Calculated properties

Task: estimate the r2SCAN+rVV10 result for the reaction HfCl4 → HfCl3* + Cl* at a full inhibitor layer of thiophene (bound by thiophene → C4H4S*; 2.5 per nm²), less one molecule per cell, on clean Ru(0001) surface (1.57 nm² cell) (remark: not checked against measurements).
Answer: energy change of reaction from isolated reactants to adsorbed products -2.59 eV

Q: What does HSE06-D3(BJ)//r2SCAN+rVV10 give for the reaction O-H* + Hf(MeCp)2Me2 → O-Hf(MeCp)2Me* + CH4 (Hf(MeCp)2Me2 = dimethylbis(methylcyclopentadienyl)hafnium) at a full inhibitor layer of acetic acid (bound by AcOH + OH* → C2H3O2* + H2O; 3.4 per nm²), less one molecule per cell, on amorphous SiO2 with 4.1 OH/nm² (1.45 nm² cell) (remark: not checked against measurements; one patch of a glass that a learned potential made; the separated products may be too high; the slab has a lower form)?
A: The ΔE, separated reactants → separated products is -2.18 eV.

Task: estimate the optB88-vdW//rev-vdW-DF2 result for the elementary step *Al(CH3)3Cl + *MoCl4 → *Al(CH3)2Cl + *Mo(CH3)Cl4 on the Mo(321) surface (remark: this method puts whole depositions too far uphill).
Answer: reaction energy relative to isolated adsorbed species, without coadsorbate interactions -0.28 eV

Q: What does rev-vdW-DF2 give for the reaction Ni(NO)* → Ni* + NO* on Ni-terminated δ-Ni2Si(100) (axes b < a < c) (remark: this method puts whole depositions too far uphill)?
A: The reaction energy relative to isolated adsorbed species, without coadsorbate interactions is 0.09 eV.

Q: What does optB88-vdW//rev-vdW-DF2 give for bond cleavage in Ta(NH3)I4* yielding Ta(NH2)I4* + H* on ε-TaN(10-11) terminated by N atoms (remark: this method puts whole depositions too far uphill)?
A: The reaction energy relative to isolated adsorbed species, without coadsorbate interactions is -1.27 eV.

Task: estimate the PBE0-D3(BJ) on r2SCAN+rVV10 geometries result for the reaction Mg-O + H2O → Mg-OH + H-O of one molecule with one Mg-O bond in MgSiO3 in the amorphous state (at one 1.91 Å bond picked for a low transition state, with the attacked Mg bonded to 5 O, and the leaving O to 1 Si and 2 Mg at angles of 88° and 170° to the bond) (remark: the same calculation in r2SCAN+rVV10 missed its lab check on reaction energies; a learned potential made the glass; other bonds change too; the search is unsure in glasses with a metal; the attacked bond doesn't fully break).
Answer: reaction energy relative to the gas-phase molecule and the pristine glass (negative = exothermic) -0.83 eV

Q: What does RPBE//rev-vdW-DF2 give for the reaction Ti(CH3CH(CH2)CH3)Br3* → TiBr3* + CH3CH(CH2)CH3* on Al-terminated Al3Ti(110) (remark: this method puts whole depositions too far uphill; the program warned about an electronic state)?
A: The reaction energy relative to isolated adsorbed species, without coadsorbate interactions is -0.23 eV.

Q: What does optB88-vdW//rev-vdW-DF2 give for the reaction BF* + H* → HF* + B* on Rh(111) (remark: not checked against measurements)?
A: The reaction energy relative to isolated adsorbed species, without coadsorbate interactions is 2.23 eV.